Calculations on the (010) facet of Ni-Ag-Cu compound NiAgCu₄ in Cm, #8 (3.7 Å slab) with RPBE yield a γ_surf of 1.4 J/m².
Calculations on a S dopant on a N site in germanium nitride (Ge₃N₄) in I4̄3d, #220 (substituted fraction x = 1/16) with PBE (remark: doubtful) yield an energy of substitution of 2.5 eV.
With r2SCAN, we obtain for the (110) facet of tungsten molybdenum nitride WMoN in P2/m, #10 (7.4 Å slab) a work function φ of 4.0 eV.
Calculations on the (010) facet of zirconium titanium nitride ZrTi₂N₃ in Immm, #71 (4.4 Å slab) with PBE yield a γ_surf of 1.3 J/m².